Computed values

La₂Cu₁₅Zn₂ [#166] by r2SCAN meta-GGA => bare intraband plasma frequency ħω_p 3.67 eV, minimum unscreened plasma energy over polarizations 3.45 eV, lowest plasmon excitation energy 11.09 eV, plasmonic figure of merit −ε′/ε″ at 633 nm 1.0, solar-weighted absorptance of an optically thick sample 27 %, visible transmittance T_vis at a film thickness of 10 nm 32 %
Mg₆CrS₈ [#225] by r2SCAN meta-GGA => bare intraband plasma frequency ħω_p 1.38 eV, lowest plasmon excitation energy 1.15 eV, optical transparency window width ΔE above the plasmon 0.00 eV, solar-weighted absorptance of an optically thick sample 82 %, visible transmittance T_vis at a film thickness of 10 nm 91 %, average imaginary part of the interband relative permittivity (800–2500 nm) 4.3
Pd4Cu3Ga [I4/mmm] by r2SCAN meta-GGA => bare intraband plasma frequency ħω_p 5.35 eV, plasmonic figure of merit −ε′/ε″ at 633 nm 0.51, solar-weighted absorptance of an optically thick sample 36 %, visible transmittance T_vis at a film thickness of 10 nm 28 %, hyperbolic window width 0.00 eV, average imaginary part of the interband relative permittivity (800–2500 nm) 34
Sr₂Pd₃Ag [#194] by r2SCAN meta-GGA => bare intraband plasma frequency ħω_p 3.09 eV, minimum unscreened plasma energy over polarizations 3.01 eV, lowest plasmon excitation energy 7.45 eV, plasmonic figure of merit −ε′/ε″ at 633 nm 0.07, solar-weighted absorptance of an optically thick sample 46 %, visible transmittance T_vis at a film thickness of 10 nm 29 %
NbNi₂TeSe₂ [#11] by r²SCAN+rVV10 => bare intraband plasma frequency ħω_p 1.93 eV, minimum unscreened plasma energy over polarizations 0.59 eV, lowest plasmon excitation energy 19.04 eV, solar-weighted absorptance of an optically thick sample 58 %, visible transmittance T_vis at a film thickness of 10 nm 29 %, hyperbolic window width 0.00 eV
CsCl-type UBi by r²SCAN+rVV10 => bare intraband plasma frequency ħω_p 2.01 eV, lowest plasmon excitation energy 14.54 eV, solar-weighted absorptance of an optically thick sample 50 %, visible transmittance T_vis at a film thickness of 10 nm 21 %, average imaginary part of the interband relative permittivity (800–2500 nm) 26
Nb6NiAl2 [P-62m] by r2SCAN meta-GGA => bare intraband plasma frequency ħω_p 2.89 eV, minimum unscreened plasma energy over polarizations 2.05 eV, lowest plasmon excitation energy 19.05 eV, solar-weighted absorptance of an optically thick sample 40 %, visible transmittance T_vis at a film thickness of 10 nm 18 %, hyperbolic window width 0.00 eV
Pd6AuZn [P4/mmm] by r2SCAN meta-GGA => bare intraband plasma frequency ħω_p 5.91 eV, minimum unscreened plasma energy over polarizations 5.77 eV, plasmonic figure of merit −ε′/ε″ at 633 nm 0.59, solar-weighted absorptance of an optically thick sample 30 %, visible transmittance T_vis at a film thickness of 10 nm 26 %, hyperbolic window width 0.00 eV
W₂FeB₂ [#71] by r2SCAN meta-GGA => bare intraband plasma frequency ħω_p 3.42 eV, solar-weighted absorptance of an optically thick sample 41 %, visible transmittance T_vis at a film thickness of 10 nm 18 %, average imaginary part of the interband relative permittivity (800–2500 nm) 45
YMgPd₄Ga₂ [#166] by r2SCAN meta-GGA => bare intraband plasma frequency ħω_p 6.15 eV, minimum unscreened plasma energy over polarizations 5.43 eV, lowest plasmon excitation energy 13.00 eV, plasmonic figure of merit −ε′/ε″ at 633 nm 1.4, solar-weighted absorptance of an optically thick sample 31 %, visible transmittance T_vis at a film thickness of 10 nm 51 %
Rh₂HfSi [#63] by r2SCAN meta-GGA => bare intraband plasma frequency ħω_p 3.80 eV, minimum unscreened plasma energy over polarizations 3.05 eV, lowest plasmon excitation energy 20.35 eV, solar-weighted absorptance of an optically thick sample 47 %, visible transmittance T_vis at a film thickness of 10 nm 23 %, hyperbolic window width 0.00 eV
BiScNbO₆ [#102] by r2SCAN meta-GGA => bare intraband plasma frequency ħω_p 1.99 eV, minimum unscreened plasma energy over polarizations 1.24 eV, lowest plasmon excitation energy 1.08 eV, optical transparency window width ΔE above the plasmon 0.52 eV, solar-weighted absorptance of an optically thick sample 75 %, visible transmittance T_vis at a film thickness of 10 nm 68 %